r2SCAN+rVV10 predicts that an isolated slab with 10 metal-atom layers built from bulk ferroelectric Pca21 ZrO₂ in the (111) orientation (polar c axis, F⁻ adsorption on the positive face and F-for-O substitution on the negative face, 1 of each per 46 Å² surface cell) (remark: not checked against measurements) has an average bond length of 4-fold coordinated O at the positive polar surface of 2.20 Å and an average Bader charge of O_4c on the P+ surface of -1.35 e. r2SCAN+rVV10 gives an isolated slab with 5 metal-atom layers built from bulk ferroelectric Pca21 HfO₂ in the (111) orientation (c as polar axis, both surfaces N-substituted, each with 1 × 2 N replacing 1 × 3 O per 45 Å²) (remark: not checked against measurements) an average bond length of 4-fold coordinated O at the positive polar surface of 2.29 Å and an average Bader charge of O_4c on the P+ surface of -1.37 e. r2SCAN+rVV10 gives an unsupported (101) nanosheet comprising 5 cationic layers of t-Hf₀.₅Zr₀.₅O₂ (P42/nmc) (orientation referred to a 3.6 Å × 3.6 Å × 5.2 Å cell, cation planes alternately Hf and Zr, 1 surface O per 45 Å² on each face replaced with 2 F apiece) (remark: not checked against measurements) an avg. O bond length (O CN = 4, lower-E_vac side) of 2.21 Å and a mean Bader charge on O atoms coordinated by 4 cations on the lower-vacuum-level face of -1.34 e. r2SCAN+rVV10 predicts that an unsupported (110) nanosheet of 10 cation layers taken from cubic rock-salt MgO (Fm-3m) (2×2 in-plane cell, uptake of 3 H₂O per face per 50 Å²) (remark: not checked against measurements; sensitive to the arrangement of H) has a ⟨M–O⟩ bond length of 4-coordinated O at the higher-vacuum-level termination of 1.95 Å, a Bader charge averaged over O atoms bound to 4 cations on the face of higher vacuum level of -1.62 e, a mean length of the bonds from μ_2-OH to cations on the higher-vacuum-level face of 1.99 Å, a mean net charge per OH from Bader analysis (bound to 2 cations, higher-vacuum-level face) of -0.83 e, a mean length of the bonds from μ_3-OH to cations on the higher-vacuum-level face of 2.04 Å and a mean net charge per OH from Bader analysis (bound to 3 cations, higher-vacuum-level face) of -0.86 e.